LiIrAs$_2$O$_6$ (space group R3) | DFT (PBEsol) | bulk modulus 37 GPa